DFT results

Compound, Symmetry, Method, "Optical dielectric constant (real part, 633 nm)", ε2 at 633 nm
Sc6Pd5Zn, #65, r2SCAN meta-GGA, -4.7, 6.2
ordered Sr0.5Ca0.5As, #189, r2SCAN+rVV10, 16, 15
TiCo2, #194, r2SCAN meta-GGA, -1.8, 24
MgZrSb2, P-3m1, r2SCAN+rVV10, 3.7, 9.3
LaGe3, #194, r2SCAN meta-GGA, 1.2, 26
LaCu2GaSi, #129, r2SCAN meta-GGA, -0.98, 15
CaYNi2Si4, Amm2, r2SCAN meta-GGA, 4.1, 13
YbIr3B2, #191, r2SCAN meta-GGA, 11, 14